Q: What does r2SCAN give for CaAl<sub>2</sub>Se<sub>4</sub> [Cccm, no. 66]?
A: The magnetic moment is 0.0 μB/atom.

Q: What does r2SCAN+rVV10 give for LiYI<sub>3</sub> [P6<sub>3</sub>22, no. 182]?
A: The magnetic moment is 0.0 μB/atom.

Task: estimate the r2SCAN+rVV10 result for Na<sub>2</sub>CuGaP<sub>2</sub> [Pmmn, no. 59].
Answer: magnetic moment 0.0 μB/atom

Task: estimate the r2SCAN result for KLiPb2Te3 [R3m].
Answer: magnetic moment 0.0 μB/atom

Q: What does rev-vdW-DF2 give for Li2MgF4 [C2/m]?
A: The magnetic moment is 0.0 μB/atom.

Task: estimate the r2SCAN+rVV10 result for PtF4 [Fdd2].
Answer: magnetic moment 0.0 μB/atom

Task: estimate the r2SCAN+rVV10 result for LiSnN [P6<sub>3</sub>mc, no. 186].
Answer: magnetic moment 0.0 μB/atom

Task: estimate the PBEsol result for YRuP [P4/nmm, no. 129].
Answer: magnetic moment 0.0 μB/atom

Q: What does r2SCAN+rVV10 give for 2H-CuScO<sub>2</sub>?
A: The magnetic moment is 0.0 μB/atom.

Task: estimate the r2SCAN+rVV10 result for ScMoCrGa [P4<sub>2</sub>/mmc, no. 131].
Answer: magnetic moment 0.0 μB/atom

Task: estimate the PBEsol result for LaBi<sub>3</sub>O<sub>4</sub>S<sub>2</sub> [Amm2, no. 38].
Answer: magnetic moment 0.0 μB/atom

Task: estimate the optB86b-vdW result for (NO<sub>2</sub>)PF<sub>6</sub> [R-3, no. 148].
Answer: magnetic moment 0.0 μB/atom